Computed values

HISS gives three-coordinated Si defect (2 × Si, 1 × O neighbors) near the interface of Si(001) with SiO₂ (1.2 Å into the Si from interface 1, total charge 0, reaction: Si-F + H2O → Si-OH + HF) (remark: one path at one site in one model; an end point may not be fully relaxed; not checked against measurements) an activation barrier in the forward direction of 1.68 eV, a back-reaction barrier, Eb,rev of 1.21 eV and a reaction energy of 0.47 eV.
DFT-r2SCAN gives three-coordinated Si defect (2 × Si, 1 × O neighbors) near the interface of Si(001) with HfSiO₄ (0.7 Å into the Si from interface 1, the upper (001) face of Si against HfSiO4, total charge 0, reaction: Si-H + H′2 → Si-H′ + HH′) (remark: one path at one site in one model; the same calculation in HSE06 missed its lab check) an activation barrier in the forward direction of 2.13 eV.
HISS predicts that a Ga dangling bond back-bonded to three N atoms near the interface of SiO₂ on the polar faces of GaN (0.7 Å into the GaN from interface 1, the Ga face, (0001), of GaN against SiO2, total charge 0, reaction: among the atoms of Ga-H + H′2, a step that breaks Ga-O, Ga-H and H-H and forms Ga-H and H-H) (remark: one path at one site in one model; a more direct path may be much lower; not checked against measurements) has an activation barrier in the forward direction of 0.95 eV.
DFT-HSE06 gives a Si dangling bond (backed by three C) near the interface of SiO2 on 4H-SiC(11-20) (0.8 Å into the 4H-SiC from interface 1, total charge +1, reaction: Si-H + H in a bond of the channel → bare Si + H2) (remark: one path at one site in one model; the bonds that change differ from those named; the H2 is bound to the site; may include a change elsewhere in the stack; this method missed its lab check) an activation barrier in the forward direction of 1.07 eV, a back-reaction barrier, Eb,rev of 0.84 eV and a reaction energy of 0.23 eV.